- Ga(OH)2(H2O)-PH2 + Cl2 intermediate of aqueous Ga-P bond oxidation (cluster model of GaP), 3 further explicit waters, etchant at 1 mol/L, multistep oxidation; at this point: with the bond whole and no new group other than water on the metal after the oxidant has split: B3LYP-D4/C-PCM Ga-P bond distance (bond to the leaving group) 2.735 angstrom